DFT results

compound  space group  system  theory  remark  result
intermetallic KNi2In9  P6/mmm, no. 191  neutral vacancy on the In sublattice (VIn) (next to 8 In and 2 Ni), 24 atoms per supercell  DFT-LDA  -  density of states within about 0.4 eV of the Fermi level 0.331 states/eV per atom
MnBiFe2O6  R3  -  GGA-PBEsol  not the ground state  density of states within about 0.4 eV of the Fermi level 0.539 states/eV per atom; spin polarisation near the Fermi level -63.49 %; largest spin moment on one atom 3.757 μB
orthorhombic WTe2  -  neutral vacancy on the Te sublattice (VTe) (site 1 of 4), 24 atoms per supercell  rev-vdW-DF2  -  density of states within about 0.4 eV of the Fermi level 0.329 states/eV per atom
YCBr  -  sheet  r2SCAN meta-GGA  -  density of states within about 0.4 eV of the Fermi level 0.231 states/eV per atom
TaSi5C6  P3m1, no. 156  -  MS2  doubtful: the average over energy may be far from the value at the Fermi level itself, and can even change the other way  density of states within about 0.4 eV of the Fermi level 0.175 states/eV per atom
SrLa3Si8 (strontium lanthanum silicide)  C222, no. 21  -  DFT-LDA  -  density of states within about 0.4 eV of the Fermi level 0.451 states/eV per atom; energy of mixing from SrSi2 and LaSi2 in the I41/amd structure 0.864 meV/atom
Sr4Ti2TaNbO12  I4/mmm, no. 139  -  GGA-PBE  -  density of states within about 0.4 eV of the Fermi level 0.204 states/eV per atom
SnGe  P3m1  Bi substituting for Sn (site 3 of 4), 6.25% Bi  r2SCAN meta-GGA  -  density of states within about 0.4 eV of the Fermi level 0.155 states/eV per atom